According to PET-OMat-S (machine-learned potential), ordered Cs2CaMg0.5Zn0.5As2 (No. 121) has a volume of 34 Å³ per atom.

According to BEEF-vdW, Al3Hf6CN2 (No. 12) (remark: doubtful) has an energy of mixing from Hf2AlN and Hf2AlC in the R-3m structure of -21.19 meV/atom.